| Compound | Symmetry | Method | ⟨dNN⟩ (Lu site, 9-fold coordination) [Å] |
|---|---|---|---|
| LuBrI2 | P21/m | r2SCAN meta-GGA | 3.192 |